{"formula": "a shorted capacitor of polar (Pca21) Hf0.5Zr0.5O2 (001) between W(110) electrodes", "case": "8 cation planes thick, ordered alloy, bcc W strained to fit the film, abrupt single-domain model, polarization counted from cubic fluorite, with Ta in place of the metal of the electrode's first plane at its top interface, polarized away from the top interface, at the interface that the polarization points away from", "xc": "r²SCAN+rVV10", "remark": "not checked against measurements", "density of atomic contacts across the interface between film-side Zr and electrode-side Ta [per nm²]": 13.9, "closest Zr(film)···Ta(electrode) contact [Å]": 3.08, "mean contact distance d(Zr_film–Ta_electrode) [Å]": 3.49}